Computed values

## S2 W1, nanosheet
WC results
electronic DOS in a window of about ±0.2 eV centered on the Fermi energy: 0.433 states/eV per atom

## Ge1 O4 Y2 (space group I4/mmm)
GGA-PBEsol results
electronic DOS in a window of about ±0.2 eV centered on the Fermi energy: 0.277 states/eV per atom

## Br1 Cl5 Ru2 (space group Amm2), -3% biaxial strain in the (001) plane
rev-vdW-DF2 results
electronic DOS in a window of about ±0.2 eV centered on the Fermi energy: 0.662 states/eV per atom
average in-plane stress (tensile positive): -2.758 GPa

## EuGe2-type CaSi$_{2}$ (space group P$\bar{3}$m1)
GGA-PBE results
electronic DOS in a window of about ±0.2 eV centered on the Fermi energy: 0.181 states/eV per atom

## Al5 Pt1 W2 (space group P4/mmm), on the lattice of W2NiAl5
GGA-PBEsol results
electronic DOS in a window of about ±0.2 eV centered on the Fermi energy: 0.478 states/eV per atom

## B2 RuAl (space group Pm$\bar{3}$m), +2.4% biaxial strain in the (001) plane
revTPSS results
electronic DOS in a window of about ±0.2 eV centered on the Fermi energy: 0.794 states/eV per atom
⟨v$_{F}$⟩: 5.497 10⁵ m/s
strain energy per atom: 16.21 meV per atom
average in-plane stress (tensile positive): 7.961 GPa

## Pb2ZrNbO6 (space group P4/mmm), +2.4% uniaxial strain along [100], other dimensions held
GGA-PBE results
electronic DOS in a window of about ±0.2 eV centered on the Fermi energy: 0.408 states/eV per atom

## Si4 Ta3 V1 (space group Pmm2)
LDA results
electronic DOS in a window of about ±0.2 eV centered on the Fermi energy: 0.401 states/eV per atom

## Hf1 N5 Ti4 (space group I4/m), +1% uniaxial strain along [001]
r²SCAN results
electronic DOS in a window of about ±0.2 eV centered on the Fermi energy: 0.415 states/eV per atom
strain energy per atom: 1.565 meV per atom
axial stress under uniaxial loading (tensile positive): 5.361 GPa

## Co3 Fe1 Mn1 Ni3 (space group P$\bar{4}$m2), -2% biaxial strain in the (001) plane
GGA-PBEsol results
electronic DOS in a window of about ±0.2 eV centered on the Fermi energy: 1.209 states/eV per atom
spin polarisation in the vicinity of the Fermi level: -4.79 %
largest single-site spin moment (m$_{max}$): 2.718 μB
strain energy per atom: 7.343 meV per atom
average in-plane stress (tensile positive): -5.695 GPa

## orthorhombic NiGe (space group Pnma)
r²SCAN results
electronic DOS in a window of about ±0.2 eV centered on the Fermi energy: 0.304 states/eV per atom

## Hf2 N5 Nb2 Zr1 (space group R$\bar{3}$m), +2% biaxial strain in the (0001) plane, other dimensions held
GGA-PBE results
electronic DOS in a window of about ±0.2 eV centered on the Fermi energy: 0.418 states/eV per atom
average in-plane stress (tensile positive): 11.29 GPa